First-principles data

When WSi3C4 (space group Amm2) (-4.5% biaxial strain in the (001) plane, other dimensions held) is calculated with LDA, the density of states within about 0.2 eV of the Fermi level is 0.248 states/eV per atom.
When Cu6MgAl (space group P-6m2) is calculated with LDA (remark: doubtful), the density of states within about 0.2 eV of the Fermi level is 0.334 states/eV per atom.
When Ta2Mo (space group Cmcm) is calculated with PBEsol, the density of states within about 0.2 eV of the Fermi level is 0.817 states/eV per atom.
When BaLaCu2Ge2 (space group P4mm) is calculated with PBEsol, the density of states within about 0.2 eV of the Fermi level is 0.455 states/eV per atom, the shear modulus (Hill average) is 26.22 GPa, the Young's modulus (Hill average) is 65.46 GPa, the elastic constant C11 is 109.0 GPa, the elastic constant C12 is 22.64 GPa and the elastic constant C13 is 25.74 GPa.